YScCu (space group P31m), neutral Sc vacancy, 27-atom cell by r2SCAN+D3(BJ) => density of states within about 0.4 eV of the Fermi level 0.830 states/eV per atom